{"compound": "otherwise clean Si(001)-2×1 at ε∥ = −1.5%", "system": "reaction SiH2* → SiH* + H* (decomposition of an adsorbed fragment; the group's H moves to a surface Si atom that is two bonds from its site) bridging the two atoms of one dimer (Si and Si), in-plane supercell area 2.29 nm²", "method": "rev-vdW-DF2//r²SCAN+rVV10", "remark": "r2SCAN+rVV10 missed its lab check on barriers; the path was followed in a higher electronic state", "activation barrier [eV]": 1.00, "backward reaction barrier [eV]": 0.81}
{"compound": "a-SiO2 slab with 4.1 surface OH per nm²", "system": "reaction C3H9OSi* + H* → C3H10OSi at a full inhibitor layer of hexamethyldisilazane (bound by SiMe3(NHSiMe3) + H* → SiC3H9* + SiC3H11N; 2.8 per nm²), in-plane cell area 1.45 nm²", "method": "r²SCAN+rVV10", "remark": "this method missed its lab check on layers' densities and losses; a lower path may exist; an unconfirmed saddle; one patch of a glass that a learned potential made; the slab has a lower form", "activation energy [eV]": 1.49}
{"compound": "otherwise H-covered Si(001)-2×1", "system": "reaction PH3(g) → PH2* + H* (dissociative adsorption; PH2 goes to the Si atom and H to the Ge atom) at the two atoms of one dimer (bare Si and bare Ge), 2.36 nm² cell", "method": "HSE06-D3(BJ)//r²SCAN+rVV10", "remark": "r2SCAN+rVV10 missed its lab check on barriers", "barrier height referenced to the adsorbed state [eV]": 0.80, "transition state energy with respect to the isolated reactants [eV]": -0.51, "backward reaction barrier [eV]": 1.68}